We ran transition-state theory on rev-vdW-DF2//r²SCAN+rVV10 on the reaction C5H9O2* + H2O → tBuCOOH + OH* at a full inhibitor layer of pivalic acid (bound by tBuCOOH + OH* → C5H9O2* + H2O; 3.3 per nm²) on amorphous HfO<sub>2</sub> film surface with an areal OH density of 6.7/nm² (supercell area 1.19 nm², p<sub>gas</sub> = 10 Pa) (remark: r2SCAN+rVV10 missed its lab check on layers' densities and losses; one patch of a glass that a learned potential made) and found that its Arrhenius activation energy for desorption of the gaseous product at 250 °C is 0.77 eV and its decadic logarithm of the rate constant for release of the gaseous product from the surface in s⁻¹ at 250 °C is 11.4. When the reaction C6H6O3P* + H* → PhPO3H2 at a full inhibitor layer of phenylphosphonic acid (bound by PhPO3H2 + OH* → PC6H6O3* + H2O; 3.4 per nm²) on amorphous SiO<sub>2</sub> film surface with an areal OH density of 4.1/nm² (1.45 nm² supercell) is calculated with transition-state theory on optB88-vdW//r²SCAN+rVV10 (remark: r2SCAN+rVV10 missed its lab check on layers' densities and losses; one patch of a glass that a learned potential made; the slab has a lower form), the Arrhenius activation energy for desorption of the gaseous product at 250 °C is 1.55 eV and the decadic logarithm of the rate constant for release of the gaseous product from the surface in s⁻¹ at 250 °C is 4.3.